Formula	Space group	Case	Theory	Remark	Result
Ti₅Si₃	P6₃/mcm, No. 193	vacancy-mediated Rh diffusion, on Ti's site, paired with a vacancy of Ti, rich limits set by the pure elements or spontaneous vacancies, ignoring other compounds	optB86b-vdW on r²SCAN geometries	the same calculation in r2SCAN missed its lab check; diffusion in real samples may be far faster	Ea for diffusion, equilibrium cv, Ti-rich 5.27 eV; Ea for diffusion, equilibrium cv, Si-rich 4.03 eV
aqueous species BaBr(H₂O)₈⁺	-	capped square antiprismatic, singlet	ωB97M-V/SMD//B3LYP-D4 with 12 explicit outer waters	-	Σq_IAO(outer H2O) 0.31 e